Calculated properties

* HfZrO4 (Pc), Al on Zr's site next to Sc on Hf's site, polar orthorhombic phase, Hf and Zr in alternate (001) planes, charge -1, spin 1/2, about C1 symmetry, nucleus: Sc with 7 O at 2.04 to 2.41 Å, part of the defect, 2.41 Å from the atom with the most spin: r2SCAN on HSE06 geometries (remark: not checked against measurements; this charge is never the stable one) C_Q(⁴⁵Sc) -27.9 MHz